DFT results

LDA predicts that MgSc$_2$GeO$_6$ in P$\bar{3}$m1 (+0.8% isotropic strain within the (0001) plane) has a V/N of 11.4 A^3/atom.

PBEsol predicts that TiMo2TaSi4 in Pmm2 (-1.5% uniaxial strain along [010]) (remark: without LO-TO splitting) has a highest Γ-point phonon frequency of 433 cm-1.

HSE06 gives ordered Cs$_{0.75}$Rb$_{0.25}$Br$_2$ in Cm an average nearest-neighbor distance around Cs (CN = 8) of 3.758 Å and an average nearest-neighbor distance around Rb (CN = 8) of 3.690 Å.

r²SCAN gives AlTaO4 in F-43m (remark: without LO-TO splitting) a highest Γ-point phonon frequency of 1067 cm-1.

HSE06 predicts that Zn6S5O in Pm has a theoretical density of 4.260 g cm⁻³, an average nearest-neighbor distance of 2.222 Å, a lattice parameter a of 6.472 Å, a unit-cell edge length b of 3.744 Å, a c of 9.393 Å and an interaxial angle β in the conventional cell of 103.2 deg.

In the lab, GaAs0.5P0.5 (alloy, F-43m) shows a thermal conductivity of 0.14 W/(cm K) (polycrystal, 273 K, Te-, Se- or Si-doped, n = 2-4e18 cm-3). PET-OMAD-S (machine-learned potential) predicts that CuAu-ordered GaAs$_{0.5}$P$_{0.5}$ has a κ$_l$,avg (300 K) of 31.90 W/m-K, an in-plane (⊥ c) lattice thermal conductivity at room temperature of 33.52 W/m-K, a c-axis lattice thermal conductivity at room temperature of 28.67 W/m-K and an average κ$_L$ at room temperature (isotopically pure) of 32.53 W/m-K.

r²SCAN predicts that Hf$_4$PdCu intermetallic in P4/mmm has a (ρλ)_c of 37.95 10⁻¹⁶ Ω m².

PBEsol gives La2PdGa in Amm2 an isotropic Poisson ratio (VRH) of 0.432 and a longitudinal acoustic velocity (polycrystalline average) of 3.161 km s⁻¹.